Computed values

Formula, Space group, Functional, Compression modulus [GPa], observed
SrCd2Sb2 (strontium cadmium antimonide), Pnma, r2SCAN+rVV10, 41, -
Re6OsIr intermetallic, Pmm2, r²SCAN, 399, -
GeNi2O4, Pnma, r2SCAN+U, 151, GeNi2O4 (Fd-3m): bulk modulus = 203 GPa
ε-NTi2, -, r²SCAN, 217, -
AsCHfTa, P6_3mc, r²SCAN, 208, -
CCa2F2O3, Pbcn, r²SCAN, 81, -
Hf3CuBe2Ge3 (hafnium copper beryllium germanide), P-62m, r²SCAN, 146, -
LaYIn2Bi4, Pm, r2SCAN+rVV10, 54, -
BiCuOS, P4/nmm, r2SCAN+rVV10, 101, -
GaAlN2, I-42d, r²SCAN, 203, -
Rb2KBi3O9 (rubidium potassium bismuth oxide), P4/mmm, r²SCAN, 106, -
Rh4ZnAl3 intermetallic, Im-3m, r²SCAN, 213, -